DFT results

| Compound | Symmetry | System | Theory | Remark | Result |
|---|---|---|---|---|---|
| hexagonal GaN | - | point defect Ti_i, charge +2, spin 1, about C3v symmetry, nucleus: Ga with 4 N at 1.94 to 1.97 Å, 4.08 Å from the atom with the most spin, mean of 3 alike | DD-PBE0 on HSE06 geometries | the isotropic part lacks core polarization | A_iso(⁶⁹Ga) -5.87 MHz; anisotropic part (A∥ − a_iso)/2 of the ⁶⁹Ga hyperfine interaction -0.39 MHz |
| Cl-passivated Ge(001)-(2×1) | - | reaction SiH3(g) + Cl* → SiH3Cl(g) (abstraction by a radical) at a surface Ge atom, 2.56 nm² simulation cell | RPBE//r²SCAN+rVV10 | not checked against measurements | reaction energy from separated reactants to separated products -1.26 eV; energy of reaction from isolated reactants to adsorbed products, before any product desorbs -1.19 eV; product desorption energy -0.07 eV |
| zinc-blende GaSb | F-43m | interstitial B, in the growth that favours it most, with chemical potentials relative to the elements of 0 eV for B | r²SCAN+rVV10 with HSE06 band edges | an unsure finite-size correction; a lower state may be missing; the guest may have taken a host atom's site; not checked against measurements | formation energy E_f of the defect with charge +1 for a Fermi level at the top of the valence band 3.27 eV; formation energy ΔEf with the Fermi level at the center of the bandgap 3.71 eV |
| RuO(CH2CHCHCH2)(ads) → Ru(CH2CHCHCH2)(ads) + O(ads) on the Ru(0001) surface | - | - | optB88-vdW//rev-vdW-DF2 | this method puts whole depositions too far uphill | ΔrE for separately adsorbed species -0.19 eV |
| an isolated pair of neutral Br and W atoms | - | lowest electronic state found, head-on collision, by centre-of-mass energy | scalar-relativistic ωB97M-V | not checked against measurements; lacks spin-orbit coupling, which matters here | r_min(E = 1 eV) 1.865 Å; r_min(E = 3 eV) 1.792 Å; r_min(E = 10 eV) 1.640 Å; r_min(E = 30 eV) 1.434 Å; r_min(E = 100 eV) 1.167 Å |
| amorphous indium gallium zinc oxide with an atomic ratio of In:Ga:Zn = 2:1:1 | - | In atom (bonded to 6 O; 3.92 Å from the defect) at an O vacancy (charge 0; the missing O was bonded to 2 In, 1 Ga and 1 Zn; nearest metals Zn at 1.4 Å, In at 2.3 Å, In at 2.4 Å, Ga at 2.4 Å and Zn at 3.5 Å) | r2SCAN | not checked against measurements; a learned potential made the glass; it may ionize in a larger cell; with the core hole its sign may differ | In 1s binding energy shift without final-state effects, relative to the In average in the defect-free film -0.47 eV; defect-induced initial-state shift in the In 1s binding energy of the same atom 0.03 eV |
| isolated TiO2(101) slab of 4 cation layers cleaved from bulk anatase (I41/amd) | - | 2×1 cell, with 1 × (O replaced by 2 F) on each face per 39 Å² cell | one-shot HSE06 on r²SCAN+rVV10 orbitals and geometries | not checked against measurements; the k-mesh can miss a band edge | mean ionization potential (IP) of the top and bottom surfaces 9.52 eV |
| the gas-phase reaction CH3C(CH2)OH → CH3C(CH2)O + H | - | - | a collision-limit estimate on CCSD(T)//PBE0-D3(BJ) with Lindemann falloff | not checked against measurements | log k upper limit (base 10, k in s⁻¹) at 300 °C and 100 Pa N2 -15.2 |
| gas-phase dissociative ionization e⁻ + SnMe3(NEt2) → SnMe3⁺ + NEt2 + 2 e⁻ | - | - | r²SCAN-D4//ωB97X-D3(BJ) | not checked against measurements | thermodynamic threshold energy at 0 K 8.79 eV |
| a-InGaZnO4 | - | O atom (bonded to 1 In, 2 Ga and 1 Zn; 3.04 Å from the defect) at interstitial H (charge -1; as a hydroxyl; nearest metals Zn at 2.5 Å, Zn at 2.6 Å, In at 2.6 Å, In at 2.8 Å and Ga at 2.9 Å) | HSE06 on r²SCAN geometries | such values missed their lab check; a learned potential made the glass; metals trap two of the electrons, and in HSE06 such forms are almost never as stable as charge +1; includes a lasting rearrangement of the glass | C_Q(¹⁷O) 2.84 MHz |
| Al | Fm-3m, #225 | isolated [110] nanowire with a diameter of 2.66 nm, made, 99 atoms/cell, 300 K, I ∥ wire axis | r2SCAN | not checked against measurements; the k-mesh may miscount a channel | ballistic conductance at -0.2 eV relative to the Fermi level 70.4 G₀; ballistic conductance at -0.1 eV relative to the Fermi level 70.9 G₀; ballistic conductance at +0.1 eV relative to the Fermi level 61.0 G₀; ballistic conductance at +0.2 eV relative to the Fermi level 66.9 G₀ |
| Ti3SiC2 MAX phase | - | grain-boundary-free, perfectly rough surfaces (p = 0), orientationally averaged | PBEsol + a Boltzmann size-effect model | not checked against measurements; its bulk resistivity comes from a calculation that missed its lab check | line resistivity at 295 K (5 nm CD, aspect ratio 1) 47.3 μΩ cm; line resistivity at 295 K (10 nm CD, aspect ratio 1) 31.3 μΩ cm; line resistivity at 295 K (20 nm CD, aspect ratio 1) 23.2 μΩ cm; line resistivity at 295 K (50 nm CD, aspect ratio 1) 18.5 μΩ cm |
| amorphous gallium-zinc oxide (1:2 Ga:Zn) | - | Ga atom (bonded to 5 O at 1.89 to 2.12 Å), defect-free, melt-quenched sample 1 | HSE06 on r²SCAN geometries | such values missed their lab check; a learned potential made the glass | ⁷¹Ga quadrupolar coupling constant C_Q -24.6 MHz |
| isolated neutral H–Xe diatomic system | - | lowest electronic state found, unrestricted calculation | scalar-relativistic r²SCAN | - | total spin squared ⟨S²⟩ at an interatomic distance of 0.05 Å 0.75; total spin squared ⟨S²⟩ at an interatomic distance of 0.07 Å 0.75; total spin squared ⟨S²⟩ at an interatomic distance of 0.1 Å 0.75; total spin squared ⟨S²⟩ at an interatomic distance of 0.125 Å 0.75; total spin squared ⟨S²⟩ at an interatomic distance of 0.15 Å 0.75; total spin squared ⟨S²⟩ at an interatomic distance of 0.2 Å 0.75 |
| isolated neutral Kr–Pt diatomic system | - | CM-frame energies, classical scattering off the repulsive wall of the lowest electronic state found | scalar-relativistic PBE0 | not checked against measurements | momentum transfer cross-section σmt at a collision energy of 100 eV 4.96 Å²; momentum transfer cross-section σmt at a collision energy of 300 eV 3.26 Å²; momentum transfer cross-section σmt at a collision energy of 1000 eV 1.88 Å²; momentum transfer cross-section σmt at a collision energy of 3000 eV 1.03 Å² |
| amorphous indium-zinc oxide (1:2 In:Zn) | - | Zn atom (neighbours O at 1.86, 1.94, 1.98 and 2.23 Å; nearest metal Zn at 2.79 Å; 2.59 Å from the defect) at interstitial H (charge +1; as a hydroxyl; nearest metals Zn at 2.4 Å, Zn at 2.6 Å, Zn at 2.6 Å, In at 2.7 Å and Zn at 2.8 Å) | r2SCAN | such values missed their lab check; a learned potential made the glass; the sign means little, as η is near 1 | ⁶⁷Zn NMR quadrupolar coupling parameter C_Q -33.0 MHz; asymmetry parameter η of the electric field gradient tensor 0.99 |
| Ge–Ge scission by HF in aqueous media (germanium modeled as the GeH(OH)2–GeH3 cluster) | - | 3 added explicit waters, c(etchant) = 1 mol/L, direct no-adduct path instead of the lowest path located | LC-ωPBE-D3(BJ)/SMD//B3LYP-D4 | this method missed its lab check; ωB97M-V's barriers for Ge and SiGe are far above those from measured etch rates | maximum Gibbs energy rise from the reactants or any minimum to a later transition state at 25 °C 160.8 kJ/mol |
| zincblende Ge0.5Si0.5 | - | point defect Al_Ge, ordered approximant, net defect charge -1 e, 1×10²⁶ defects/m³, e-ph scattering omitted | r²SCAN + T-matrix and Boltzmann transport | this method missed its lab check on dopants that give free carriers; the real, disordered material conducts heat much less well | average inverse relaxation time for phonon-defect scattering at 0.5 THz 0.0065 ns⁻¹; average inverse relaxation time for phonon-defect scattering at 1 THz 0.10 ns⁻¹; average inverse relaxation time for phonon-defect scattering at 1.5 THz 0.52 ns⁻¹; average inverse relaxation time for phonon-defect scattering at 2 THz 1.9 ns⁻¹; average inverse relaxation time for phonon-defect scattering at 3 THz 19 ns⁻¹; average inverse relaxation time for phonon-defect scattering at 4 THz 31 ns⁻¹ |
| W self-diffusion along the Σ19 (116)[1-10] symmetric tilt grain boundary in bcc W | - | - | RPBE | the same calculation in r2SCAN missed its lab check | Em^vac along [1-10] for W 1.01 eV; Em^vac along [33-1] for W 1.12 eV; activation energy for W self-interstitial migration along [1-10] 1.29 eV |
| SiH adsorbed on Rh(211) | - | periodic surface cell of 1.07 square nanometres | optB88-vdW//rev-vdW-DF2 | - | adlayer formation energy per adsorbate at 15.0/nm², with gaseous SiH4 and H2 as reference states -1.21 eV |
| near-interface H interstitial in nitrided SiO2/4H-SiC on the polar faces | - | in a-SiO2 at a distance of 1.9 Å from interface 1, where the 4H-SiC (0001) Si face meets nitrided SiO2, attached to 1 N when q = +1 and 1 Si when q = -1 | HSE06 | one site in one model; one charge is only metastable; this method missed its lab check | thermodynamic transition level ε(+1/0) relative to the 4H-SiC valence band maximum 3.81 eV; +1/0 charge-transition level with respect to the 4H-SiC CBM, positive below it -0.68 eV; (+1/0) charge transition level above the a-SiO2 VBM 6.36 eV; trap depth below the conduction band of amorphous SiO2, +1/0 transition 1.12 eV |
| CoAl | Pm-3m | free-standing 1.2 nm thick (110) film, 6 atomic layers, 300 K, current along [1-10] | r²SCAN on rescaled PBEsol geometries | not checked against measurements | ballistic conductance per unit width at E − EF = -0.2 eV 7.56 G₀/nm; ballistic conductance per unit width at E − EF = -0.1 eV 7.61 G₀/nm; ballistic conductance per unit width at E − EF = +0.1 eV 5.73 G₀/nm; ballistic conductance per unit width at E − EF = +0.2 eV 6.51 G₀/nm |
| a-Al2O3 (7.2 OH/nm²) | - | H2 adsorbed on a full inhibitor layer of aniline (bound by aniline + OH* → C6H6N* + H2O; 4.5 per nm²), 1.11 nm² supercell, gas pressure 10 Pa | transition-state theory on rev-vdW-DF2//r²SCAN+rVV10 | r2SCAN+rVV10 missed its lab check on layers' densities and losses; one patch of a glass that a learned potential made; the slab has a lower form | log10 θeq of the intact molecule at 250 °C, neglecting reactions -9.1 |
| aqueous Si-Cl scission on post-halogen-etch Si (SiH(SiH3)2-Cl cluster) with F⁻ as the attacking species | - | associative pathway, 3 additional explicit waters, etchant concentration 1 mol/L | r²SCAN-D4/SMD//B3LYP-D4 | this method missed its lab check; no saddle was found, so a constrained structure stands in for it | ΔG(isolated reactants → transition state 2) for cleavage of the Si–Cl bond at 25 °C 3.9 kJ/mol |
| the gas-phase reaction HfCp2Cl2 + SiH3NHSiH3 → Hf(N(SiH3)2)CpCl2 + CpH | - | second reactant: a molecular model of an imide bridge; surface modeled: silicon nitride | r²SCAN-D4//ωB97X-D3(BJ) | not checked against measurements | ΔHr(T = 298 K) 45.8 kJ/mol |
| perovskite-type PbHfO3 | - | unstressed R3c structure, pseudo-cubic axes ordered a ≤ b ≤ c | LDA | the same calculation in PBEsol on the r2SCAN+rVV10 structure missed its lab check | clamped-ion permittivity ε∞,a 6.14; clamped-ion permittivity along the b axis 6.14; high-frequency dielectric constant along c 6.14 |
| bare (100) face of TiN | - | reaction Ru(EtCp)2 → C14H17Ru* + H* (by C-H scission, on the surface's metal atoms; Ru(EtCp)2 = bis(ethylcyclopentadienyl)ruthenium) at a full inhibitor layer of acetylacetone (enol) (bound by Hacac → C5H7O2* + ½ H2; 3.4 per nm²), less one molecule per cell,, 1.78 nm² periodic slab model | optB88-vdW//r²SCAN+rVV10 | not checked against measurements; a product has no bond to the surface, and might desorb | E(adsorbed products) − E(separated reactants) 0.79 eV |
| gaseous SnCl(NH2)2⁺ | - | singlet, cation of: diamidochlorotin | ωB97X-D3(BJ) | - | Hirshfeld atomic charge of Sn 0.93 e; Hirshfeld atomic charge of Cl -0.02 e; q_Hirshfeld per amido ligand 0.04 e |
| isolated neutral Cl–Ru diatomic system | - | lowest state found, referenced to the free atoms | scalar-relativistic r²SCAN | not checked against measurements | V(r = 0.25 Å) 8045.6 eV; V(r = 0.3 Å) 5322.0 eV; V(r = 0.35 Å) 3704.3 eV; V(r = 0.4 Å) 2584.9 eV; V(r = 0.45 Å) 1845.7 eV; V(r = 0.5 Å) 1356.1 eV |
| wurtzite AlN with 8.33% Zn and 8.33% Si on the cation sublattice | - | (0001) growth plane, -3% biaxial strain, disorder represented by a single quasi-random Al40Zn4Si4N48 supercell | LDA | the same calculation in r2SCAN+rVV10 missed its lab check | electromechanical coupling coefficient k_t² 2.8 % |
| hydroxylated (-111) face of monoclinic-phase ZrO2 bearing 4.5 bridging OH groups per square nanometer | - | C atom (in C5H6OZr; bonded to H, 2 C and Zr; one of 5 alike) of the adsorbed product of the step (O)2Zr(C5H5)(NMe2)* + H2O → (O)2Zr(C5H5)(OH)* + HNMe2 (earlier: ZrCp(NMe2)3 binds at O-H and loses NMe2 as HNMe2, then the grafted group loses NMe2 as HNMe2 to another O-H), 0.75 nm⁻² coverage | r²SCAN on r²SCAN+rVV10 geometries | the product may have lower forms | Bader atomic charge q(C) in the electronic ground state -0.19 e; QTAIM charge of C in the presence of the core hole, including the hole's charge -1.27 e; adsorbate's uptake of Bader electrons in response to core ionisation (overstates the charge transfer) 0.21; difference between the highest and lowest initial-state C 1s shifts of like atoms 0.07 eV |
| dried a-SiO2 slab with a free OH coverage of 1.4 nm⁻² and strained Si exposed at the surface | - | O atom (bonded to H and C; donating an H bond to O) of intact adsorbed acetic acid, 0.69 nm⁻² coverage | HSE06 ΔSCF on r²SCAN+rVV10 geometries | not checked against measurements; one small patch, and a learned potential made the glass; the surface is metastable, as it has a lower form; at best metastable, as a reacted form is lower | ΔEB(O 1s) referenced to gas-phase AcOH (O bonded to H and C) 0.24 eV |